At the r2SCAN+U level, VO2 (No. 129) shows a rigidity modulus of 46 GPa and a modulus of elasticity of 115 GPa.
At the r2SCAN level, SrCa2In2N4 (No. 11) shows a magnetic moment of 0.00 μB per atom.
According to r2SCAN+U, Cu2CoScO5 (No. 12) has a theoretical E_gap of 0.41 eV.
At the r2SCAN level, Ti6Ge (No. 157) shows an atomic volume of 16.7 Å³ per atom.
At the r2SCAN+U level, BiFeO4 (No. 109) shows an E_form of -1.26 eV atom⁻¹.
At the r2SCAN level, a (2 1 0)-oriented surface of NiBe (No. 198) (spin polarisation off) shows an electron work function of 4.89 eV.
At the r2SCAN level, Mn6PtSi (No. 187) shows a ρ of 8.01 g/cm³, a decomposition energy (negative if stable) of 90 meV/atom, a cohesive energy E_c of 4.01 eV atom⁻¹ and an electronic density of states at the Fermi level N(E_F) of 0.57 per eV per atom.
At the r2SCAN level, NiAuB (No. 47) shows an atomic volume of 11.2 Å³ per atom.
According to r2SCAN, Ba2Ga2Se5 (C2/c) has an E_form of -1.52 eV atom⁻¹.
According to r2SCAN+rVV10, CaSn2 (No. 194) has a magnetic moment of 0.00 μB per atom.
According to r2SCAN+U+rVV10, AlWO2Cl4 (No. 12) has a ρ of 4.28 g/cm³ and a decomposition energy (negative if stable) of 66 meV/atom.
At the r2SCAN+U level, ZnFeIn2Ga2O7N (No. 156) shows a largest site-resolved magnetic moment of 3.82 μB and an energy by which FM order is favored over the best competing order of -199 meV per magnetic atom.